Computed values

Q: What does PBEsol give for CuCoO$_{4}$ (Cmmm, No. 65)?
A: The net magnetization is 0.31 Bohr magnetons per atom.

Q: What does PBE+D3(BJ) give for neutral interstitial Se in Zr$_{3}$HfSSe$_{7}$ (P3m1, No. 156) (36-atom supercell, referenced to the pure elements)?
A: The ΔE$_{f}$ is 1.38 eV.